Calculated properties

## Bi2SeTe2, isolated sheet
PBE+D3(BJ) results
length of lattice vector a: 4.265 Å
mean nearest-neighbour (NN) spacing: 3.049 Å
height difference Δz between the highest and lowest atoms: 7.277 Å

## Li2NaKTe2 (Pmma, No. 51), superlattice with a 1 + 1 repeat
DFT-PBEsol results
formation energy per atom: -1.01 eV/atom

## CdF2 (cadmium fluoride), isolated sheet, double layer, interlayer rotation 180°, F–F eclipsed across the interface
r2SCAN+rVV10 results
IP: 9.25 eV

## NiPtPdTiSi4 (Pm, No. 6), superlattice with a 2 + 2 repeat
DFT-PBE results
ρ: 7.391 g/cm3
mean nearest-neighbour (NN) spacing: 2.442 Å
length of lattice vector a: 5.710 Å
b-axis length: 3.216 Å
cell parameter along the c axis: 12.74 Å
conventional-cell β: 90.88 degrees